Simulation summary

We ran r2SCAN+rVV10 on AsP (space group C2/m) and found that its Im ε_inter at ħω = 0.5 eV is 0.13, its Im ε_inter at ħω = 0.75 eV is 0.09, its Im ε_inter at ħω = 1 eV is 0.07, its Im ε_inter at ħω = 1.25 eV is 0.09, its Im ε_inter at ħω = 1.5 eV is 0.17 and its Im ε_inter at ħω = 2 eV is 3.2.
When Ga4La2Pd3Rh (space group #115) is calculated with r2SCAN, the Im ε_inter at ħω = 3 eV is 8.1 and the Im ε_inter at ħω = 5 eV is 6.3.
When CuKSe3 (space group #15) is calculated with r2SCAN+rVV10, the Im ε_inter at ħω = 3 eV is 6.0 and the Im ε_inter at ħω = 5 eV is 3.7.
When Rh2Ti2Zn3 (space group #12) is calculated with r2SCAN, the Im ε_inter at ħω = 3 eV is 15 and the Im ε_inter at ħω = 5 eV is 12.
We ran r2SCAN on Ca3Sn7Zn2 (space group #10) and found that its Im ε_inter at ħω = 3 eV is 15 and its Im ε_inter at ħω = 5 eV is 5.1.
When La2Pd4InGa3 (space group P-4m2) is calculated with r2SCAN, the Im ε_inter at ħω = 0.5 eV is 87, the Im ε_inter at ħω = 0.75 eV is 56, the Im ε_inter at ħω = 1 eV is 39, the Im ε_inter at ħω = 1.25 eV is 23, the Im ε_inter at ħω = 1.5 eV is 17 and the Im ε_inter at ħω = 2 eV is 12.
When SrLaPd2P2 (space group P-3m1) is calculated with r2SCAN, the Im ε_inter at ħω = 3 eV is 7.2 and the Im ε_inter at ħω = 5 eV is 6.3.
When SrNbO3 (space group P4/mbm) is calculated with r2SCAN, the Im ε_inter at ħω = 0.5 eV is 1.0, the Im ε_inter at ħω = 0.75 eV is 0.28, the Im ε_inter at ħω = 1 eV is 0.11, the Im ε_inter at ħω = 1.25 eV is 0.05, the Im ε_inter at ħω = 1.5 eV is 0.03 and the Im ε_inter at ħω = 2 eV is 0.02.